First-principles data

When TiW$_{2}$Mo$_{3}$Co$_{7}$ (R3m, No. 160) is calculated with PET-OMat-S (machine-learned potential), the shear modulus (VRH average) is 104.6 GPa, the Young's modulus (Voigt–Reuss–Hill average) is 270.8 GPa, the elastic constant C$_{11}$ is 386.9 GPa, the elastic constant C$_{12}$ is 160.0 GPa, the elastic constant C$_{13}$ is 124.6 GPa and the elastic constant C$_{33}$ is 384.7 GPa.

We ran r²SCAN on In$_{3}$AlNP$_{3}$ (P3m1, No. 156) and found that its shear modulus (VRH average) is 37.93 GPa, its Young's modulus (Voigt–Reuss–Hill average) is 98.64 GPa, its elastic constant C$_{11}$ is 133.5 GPa, its elastic constant C$_{12}$ is 58.53 GPa, its elastic constant C$_{13}$ is 48.30 GPa and its elastic constant C$_{33}$ is 165.2 GPa.

When CaCdAs (C2/m, No. 12) (with the lattice vectors of CaZnAs) is calculated with r²SCAN, the shear modulus (VRH average) is 23.71 GPa, the Young's modulus (Voigt–Reuss–Hill average) is 64.90 GPa, the VRH Poisson's ratio is 0.368, the longitudinal sound velocity v$_{l}$ (polycrystalline) is 4.525 km s⁻¹ and the isotropic aggregate V$_{S}$ is 2.066 km s⁻¹.

When V$_{2}$PdCu (P4/mmm, No. 123) is calculated with PET-OMat-S (machine-learned potential), the shear modulus (VRH average) is 69.32 GPa, the Young's modulus (Voigt–Reuss–Hill average) is 184.1 GPa, the elastic constant C$_{11}$ is 227.4 GPa, the elastic constant C$_{12}$ is 183.7 GPa, the elastic constant C$_{13}$ is 132.5 GPa and the elastic constant C$_{33}$ is 257.0 GPa.

When Pt4Co4Si3Ge (Pm) is calculated with PET-OMat-S (machine-learned potential), the shear modulus (VRH average) is 50.41 GPa, the Young's modulus (Voigt–Reuss–Hill average) is 139.1 GPa, the VRH Poisson's ratio is 0.380, the longitudinal sound velocity v$_{l}$ (polycrystalline) is 4.569 km s⁻¹, the isotropic aggregate V$_{S}$ is 2.013 km s⁻¹ and the θ$_{D}$ from elastic constants is 287.4 K.

When WNi7 (P-6m2) is calculated with HSE (remark: doubtful: a missing or small moment may come from starting with too little spin, or none), the shear modulus (VRH average) is 86.44 GPa, the Young's modulus (Voigt–Reuss–Hill average) is 231.5 GPa, the elastic constant C$_{11}$ is 372.2 GPa, the elastic constant C$_{12}$ is 191.8 GPa, the elastic constant C$_{13}$ is 151.6 GPa and the elastic constant C$_{33}$ is 425.2 GPa.

We ran PET-OMAD-S (machine-learned potential) on Ta$_{2}$Ag (Fmmm, No. 69) and found that its shear modulus (VRH average) is 42.47 GPa, its Young's modulus (Voigt–Reuss–Hill average) is 117.4 GPa, its VRH Poisson's ratio is 0.382, its longitudinal sound velocity v$_{l}$ (polycrystalline) is 3.835 km s⁻¹, its isotropic aggregate V$_{S}$ is 1.677 km s⁻¹ and its θ$_{D}$ from elastic constants is 218.3 K.

When HgIn$_{2}$PbI$_{3}$Cl (P1, No. 1) (ordered P1 structure with 40% unlike-atom pairs) is calculated with MACE-MPA-0 (machine-learned potential), the shear modulus (VRH average) is 4.74 GPa, the Young's modulus (Voigt–Reuss–Hill average) is 11.94 GPa, the maximum zone-centre vibrational frequency of the computational cell is 129.7 1/cm, the relative energy vs. the Cm ordering with 42% heteroatomic pairs is -2.355 meV per atom, the VRH Poisson's ratio is 0.261 and the longitudinal sound velocity v$_{l}$ (polycrystalline) is 1.645 km s⁻¹.

When Pb$_{4}$SnSeTe$_{4}$ (I4/mmm, No. 139) is calculated with SevenNet-l3i5 (machine-learned potential), the shear modulus (VRH average) is 21.25 GPa, the Young's modulus (Voigt–Reuss–Hill average) is 53.96 GPa, the elastic constant C$_{11}$ is 67.33 GPa, the elastic constant C$_{12}$ is 42.88 GPa, the elastic constant C$_{13}$ is 7.64 GPa and the elastic constant C$_{33}$ is 100.2 GPa.

We ran GGA-PBEsol on PbIn2SnO6 (R-3) and found that its shear modulus (VRH average) is 45.81 GPa, its Young's modulus (Voigt–Reuss–Hill average) is 118.5 GPa, its elastic constant C$_{11}$ is 218.1 GPa, its elastic constant C$_{12}$ is 83.77 GPa and its elastic constant C$_{13}$ is 47.61 GPa.

We ran MACE-MPA-0 (machine-learned potential) on Rh$_{6}$PtCu (C2/m, No. 12) and found that its shear modulus (VRH average) is 113.9 GPa, its Young's modulus (Voigt–Reuss–Hill average) is 296.6 GPa, its VRH Poisson's ratio is 0.302, its longitudinal sound velocity v$_{l}$ (polycrystalline) is 5.572 km s⁻¹, its isotropic aggregate V$_{S}$ is 2.967 km s⁻¹ and its θ$_{D}$ from elastic constants is 409.0 K.

We ran PET-OMat-S (machine-learned potential) on CoIn$_{2}$Ni$_{2}$ (I4mm, No. 107) and found that its shear modulus (VRH average) is 36.29 GPa, its Young's modulus (Voigt–Reuss–Hill average) is 99.15 GPa, its elastic constant C$_{11}$ is 140.2 GPa, its elastic constant C$_{12}$ is 116.3 GPa, its elastic constant C$_{13}$ is 113.3 GPa and its elastic constant C$_{33}$ is 144.0 GPa.

We ran SevenNet-l3i5 (machine-learned potential) on Ca4RhAl3 (Pmm2) and found that its shear modulus (VRH average) is 15.62 GPa, its Young's modulus (Voigt–Reuss–Hill average) is 41.15 GPa, its VRH Poisson's ratio is 0.317, its longitudinal sound velocity v$_{l}$ (polycrystalline) is 4.699 km s⁻¹, its isotropic aggregate V$_{S}$ is 2.431 km s⁻¹ and its θ$_{D}$ from elastic constants is 270.0 K.

When Ni2AuAl5 (P2) is calculated with EAM (force field), the shear modulus (VRH average) is 37.22 GPa, the Young's modulus (Voigt–Reuss–Hill average) is 99.44 GPa, the VRH Poisson's ratio is 0.336, the longitudinal sound velocity v$_{l}$ (polycrystalline) is 4.997 km s⁻¹, the isotropic aggregate V$_{S}$ is 2.484 km s⁻¹ and the θ$_{D}$ from elastic constants is 333.1 K.

We ran GGA-PBEsol on Hg$_{2}$SiTe$_{4}$ (I$\bar{4}$2m, No. 121) and found that its shear modulus (VRH average) is 12.65 GPa, its Young's modulus (Voigt–Reuss–Hill average) is 32.61 GPa, its elastic constant C$_{11}$ is 40.98 GPa, its elastic constant C$_{12}$ is 14.04 GPa and its elastic constant C$_{13}$ is 22.10 GPa.

When CoIr$_{5}$Si$_{3}$ (I$\bar{4}$m2, No. 119) is calculated with PET-OMat-S (machine-learned potential), the shear modulus (VRH average) is 43.47 GPa, the Young's modulus (Voigt–Reuss–Hill average) is 122.5 GPa, the elastic constant C$_{11}$ is 281.6 GPa, the elastic constant C$_{12}$ is 238.3 GPa, the elastic constant C$_{13}$ is 155.8 GPa and the elastic constant C$_{33}$ is 370.2 GPa.

When Ag$_{8}$Pb (I4/mmm, No. 139) is calculated with MACE-MPA-0 (machine-learned potential), the shear modulus (VRH average) is 17.71 GPa, the Young's modulus (Voigt–Reuss–Hill average) is 48.74 GPa, the elastic constant C$_{11}$ is 94.17 GPa, the elastic constant C$_{12}$ is 43.47 GPa, the elastic constant C$_{13}$ is 59.69 GPa and the elastic constant C$_{33}$ is 78.02 GPa.

We ran PET-MAD-S 1.6 (machine-learned potential) on SrPdZnAs2 (I-4m2) and found that its shear modulus (VRH average) is 20.07 GPa, its Young's modulus (Voigt–Reuss–Hill average) is 54.80 GPa, its elastic constant C$_{11}$ is 119.7 GPa, its elastic constant C$_{12}$ is 40.15 GPa, its elastic constant C$_{13}$ is 54.17 GPa and its elastic constant C$_{33}$ is 80.02 GPa.

When PbGeSeO$_{6}$ (P312, No. 149) (with the lattice vectors of PbGeTeO$_{6}$) is calculated with MACE-MPA-0 (machine-learned potential), the shear modulus (VRH average) is 41.51 GPa, the Young's modulus (Voigt–Reuss–Hill average) is 104.5 GPa, the elastic constant C$_{11}$ is 177.0 GPa, the elastic constant C$_{12}$ is 70.10 GPa, the elastic constant C$_{13}$ is 26.36 GPa and the elastic constant C$_{33}$ is 96.27 GPa.

We ran GGA-PBEsol on BaBi$_{2}$HfO$_{6}$ (R3, No. 146) (remark: doubtful: the cell is unstable against strain in DFT) and found that its shear modulus (VRH average) is 12.53 GPa, its Young's modulus (Voigt–Reuss–Hill average) is 36.09 GPa, its elastic constant C$_{11}$ is 150.9 GPa, its elastic constant C$_{12}$ is 137.6 GPa, its elastic constant C$_{13}$ is 70.84 GPa and its elastic constant C$_{33}$ is 102.5 GPa.

We ran GGA-PBEsol on SrAgAs (P63/mmc) and found that its shear modulus (VRH average) is 35.00 GPa, its Young's modulus (Voigt–Reuss–Hill average) is 87.00 GPa, its energy difference ΔE with respect to the P$\bar{6}$m2 phase is -44.61 meV per atom, its VRH Poisson's ratio is 0.243, its longitudinal sound velocity v$_{l}$ (polycrystalline) is 4.071 km s⁻¹ and its isotropic aggregate V$_{S}$ is 2.373 km s⁻¹.

We ran MACE-MPA-0 (machine-learned potential) on Ti$_{2}$TaMo (P4/mmm, No. 123) and found that its shear modulus (VRH average) is 29.29 GPa, its Young's modulus (Voigt–Reuss–Hill average) is 82.12 GPa, its elastic constant C$_{11}$ is 167.2 GPa, its elastic constant C$_{12}$ is 121.3 GPa, its elastic constant C$_{13}$ is 115.3 GPa and its elastic constant C$_{33}$ is 230.3 GPa.

When Ni$_{8}$In$_{2}$Sb (C2/m, No. 12) is calculated with SevenNet-0 (machine-learned potential), the shear modulus (VRH average) is 18.99 GPa, the Young's modulus (Voigt–Reuss–Hill average) is 54.56 GPa, the VRH Poisson's ratio is 0.436, the longitudinal sound velocity v$_{l}$ (polycrystalline) is 4.305 km s⁻¹, the isotropic aggregate V$_{S}$ is 1.445 km s⁻¹ and the θ$_{D}$ from elastic constants is 204.9 K.

When InGaWO$_{6}$ (P$\bar{3}$1c, No. 163) is calculated with PET-OMat-S+D3(BJ) (machine-learned potential), the shear modulus (VRH average) is 71.98 GPa, the Young's modulus (Voigt–Reuss–Hill average) is 188.1 GPa, the elastic constant C$_{11}$ is 297.2 GPa, the elastic constant C$_{12}$ is 141.1 GPa, the elastic constant C$_{13}$ is 106.5 GPa and the elastic constant C$_{33}$ is 200.0 GPa.